Calculations on C₄H₈N₂NiO₆ (#14) with r2SCAN+U+rVV10 yield a per-atom electron population of the occupied N(2p) states of 4.1, a band center ε_2p − E_VBM of occupied N states of -5.72 eV, a per-atom electron population of the occupied H(1s) states of 0.7, a band center ε_1s − E_VBM of occupied H states of -6.91 eV, a per-atom electron population of the occupied Ni(3d) states of 8.2 and a band center ε_3d − E_VBM of occupied Ni states of -2.13 eV.
With r2SCAN meta-GGA, we obtain for Bi₄O₁₁Ta₂ (#2) a bulk modulus K of 88 GPa.
Calculations on Li₂NpO₆Pd (#146) with r2SCAN meta-GGA yield a splitting between the top valence band and the next same-spin band of 0.18 eV and a separation of the valence-band edges of the two spin channels of 0.26 eV.
Calculations on OS₂Sb₂ (#12) with r2SCAN+rVV10 yield a d_NN(Sb–O) of 2.03 Å and a d_NN(Sb–S) of 2.44 Å.